Task: estimate the r²SCAN+rVV10 result for Cu₃PO₄ (P3̄m1).
Answer: net magnetic moment μ 0.0 μB per atom

Q: What does r²SCAN+rVV10 give for rock-salt SrS?
A: The bulk modulus B_0 is 54 GPa.
Experiment gives it a bulk modulus of 58 GPa.

Q: What does r²SCAN give for TaNiAl (Imma)?
A: The V/N is 14 Å^3/atom.

Q: What does r²SCAN give for SrZr₂N₃ (P6₃mc)?
A: The G is 120 GPa and the Young's modulus is 296 GPa.

Q: What does r²SCAN give for the (010) surface of IrTa7Nb7ReO40 (P1) (remark: may be polar)?
A: The surface energy γ is 0.9 J m-2.

Task: estimate the r²SCAN result for Mo₂AlC MAX phase.
Answer: G 129 GPa and Young's modulus 322 GPa

Task: estimate the r²SCAN+rVV10 result for Al₂Hf₃N₆ (R3̄m).
Answer: V/N 11 Å^3/atom

Task: estimate the r²SCAN+rVV10 result for CuMg3AlTe5 (C222).
Answer: calculated band-gap energy 1.9 eV